{"compound": "rhombohedral ordered Si0.5Ge0.5", "space_group": "No. 166", "method": "GW (G0W0@PBE)", "calculated minimum direct band gap [eV]": 1.081}
{"compound": "orthorhombic NbRe", "space_group": "No. 65", "method": "PET-OMat-S (machine-learned potential)", "E_f [eV atom⁻¹]": -0.15}